[transition-state theory on r2SCAN+rVV10] bare TiN(100) slab, reaction Rh(acac)3 → Rh(acac)2* + acac* (Rh(acac)3 = tris(acetylacetonato)rhodium), 1.78 nm² periodic slab, gas held at 10 Pa (remark: this method missed its lab check on sticking probabilities; a higher saddle may lie on the way; crowded by its periodic images; the adsorbed molecule has a nearly broken bond; the product can fall back, so it assumes a further step that takes 1 s): lg(r_net / s⁻¹) per site, competing pathways excluded, T = 150 °C = -7.9, lg(r_net / s⁻¹) per site, competing pathways excluded, T = 250 °C = -6.3, lg(r_net / s⁻¹) per site, competing pathways excluded, T = 350 °C = -5.2, lg(r_net / s⁻¹) per site, competing pathways excluded, T = 450 °C = -4.4
[transition-state theory on optB88-vdW//r2SCAN+rVV10] disordered RuO2 layer on Ru(0001), with 3.8 OH per nm² (a model of ruthenium's native oxide), reaction C2H3O2* + H2O → AcOH + OH* at a full inhibitor layer of acetic acid (bound by AcOH + OH* → C2H3O2* + H2O; 3.8 per nm²), 1.57 nm² cell, gas at 10 Pa (remark: r2SCAN+rVV10 missed its lab check on layers' densities and losses; a structure isn't fully relaxed; its electronic state is in doubt; one patch of a glass that a learned potential made; other bonds change too; the loss may only thin the layer; with estimated vibrations): lg(r_net / s⁻¹) per site, competing pathways excluded, T = 150 °C = -6.3, lg(r_net / s⁻¹) per site, competing pathways excluded, T = 250 °C = -3.5, lg(r_net / s⁻¹) per site, competing pathways excluded, T = 350 °C = -2.0, lg(r_net / s⁻¹) per site, competing pathways excluded, T = 450 °C = -0.9